Zr3S (space group P4_2/n, #86) by r²SCAN -> bulk modulus B0 126 GPa